When zinc tantalate (ZnTa2O6) (#150) is calculated with DFT-r2SCAN (remark: signs depend on the cell's orientation), the r41 Pockels coefficient is 0.96 pm/V and the r11 Pockels coefficient is 0.88 pm/V.